crystal; symmetry; case; theory; remark; formation energy [eV/atom]
Zr8TeSe2S; P2/m, monoclinic; superlattice, 2/2 stacking; HSE06; -; -0.99
Mn3Fe3Ge2; Pmmm, orthorhombic; superlattice, 1/1 stacking; r2SCAN; doubtful: it includes the strain energy of another functional's geometry; 0.09
Mn2PtNi3; P4/mmm, tetragonal; -; r2SCAN; doubtful: it includes the strain energy of another functional's geometry; -0.19
Mg4Ru2CuAg; P4/mmm, tetragonal; superlattice, 3/3 stacking; PBEsol; -; 0.01